At the r²SCAN on HSE06 geometries level, Al on Zr's site next to Ta on Zr's site in monoclinic ZrO2 in P21/c (charge -1, spin 1/2, about C1 symmetry, nucleus: O with 3 Zr at 2.14 to 2.26 Å and 1 Ta at 2.21 Å, 2.21 Å from the atom with the most spin) shows an electric quadrupole interaction constant eQV_zz/h of O-17 of -1.48 MHz and a ∫(ρ↑ − ρ↓) dV over the atom's Voronoi cell of 0.033 electrons.